First-principles data

[r2SCAN+D3(BJ)] Sb2 Se1 Te2 (No. 11) (remark: doubtful: it includes the strain energy of another functional's geometry): formation energy per atom = -0.11 eV/atom
[PBEsol] Be2 Ta1 (No. 191): formation energy per atom = -0.19 eV/atom
[r2SCAN+D3(BJ)-ATM] Ca3Ta2O8 (C2/m): formation energy per atom = -3.22 eV/atom
[HSE06] MgMnSn (P4/nmm): formation energy per atom = -0.16 eV/atom
[revTPSS] Ir1 Mg4 Rh3 (No. 166): formation energy per atom = -0.31 eV/atom
[r2SCAN] Ag1 Au1 Mg2 (No. 225): formation energy per atom = -0.43 eV/atom
[mBEEF] As1 Cu2 Ga1 Se4 (No. 121): formation energy per atom = -0.21 eV/atom
[PBEsol] ScAlNb2O8 (P2): formation energy per atom = -3.05 eV/atom
[LDA] Cd1 F6 In1 Rb1 (No. 149) (remark: doubtful: it includes the strain energy of another functional's geometry): formation energy per atom = -2.62 eV/atom
[MACE-MPA-0 (machine-learned potential)] Cu1 In1 Sr1 Zn2 (No. 44): formation energy per atom = -0.22 eV/atom
[r2SCAN] BeZn3SeTe2S (Pmm2): formation energy per atom = -0.69 eV/atom
[SCAN] Cu1 In1 Ni2 (No. 47): formation energy per atom = 0.00 eV/atom